With DFT-r2SCAN, we obtain for a C–Sb defect pair (C_Si–Sb_Si) in Si (μ_tot(q = +1) = 0 μB, μ_tot(q = 0) = 1 μB) (remark: the pair isn't bound at some charges) a mass-weighted displacement ΔQ between the charge states (+1/0) of 1.96 amu^½ Å and a largest displacement of an atom between the charge states (+1/0) of 0.31 Å. Calculations on N on O's site in rutile SnO2 (space group P42/mnm) (net spin 2 μB at charge +1 and 1 μB at charge 0) with DD-r2SCAN (remark: one charge is never the lowest (negative U)) yield a mass-weighted displacement ΔQ between the charge states (+1/0) of 3.19 amu^½ Å and a largest displacement of an atom between the charge states (+1/0) of 0.21 Å.